Task: estimate the r2SCAN result for N replacing O, plus added F, near the interface of an amorphous Al2O3 layer on amorphous InGaZnO4 (0.2 Å into the amorphous InGaZnO4 from interface 1) (remark: one site in one model; one charge is only metastable; the glass itself may hold the carrier; includes a wider rearrangement of the stack; its depth differs with its charge; the same calculation in HSE06 missed its lab check).
Answer: transition level above valence band of amorphous InGaZnO4 (+4/+3) 2.24 eV and transition level above valence band of amorphous InGaZnO4 (+4/+1) 1.74 eV

Q: What does r2SCAN give for O interstitial near the amorphous SiO2/amorphous InGaZnO4 interface (0.4 Å into the amorphous InGaZnO4 from interface 2, bonded to 1 O + 1 Si at charge +1, bonded to 1 Si + 1 Zn at charge -2) (remark: one site in one model; a metastable level in HSE06; the glass itself may hold the carrier; the defect moves or rebonds away from this site; not converged with the cell's size; the same calculation in HSE06 missed its lab check)?
A: The transition level above valence band of amorphous InGaZnO4 (-1/-2) is 0.69 eV.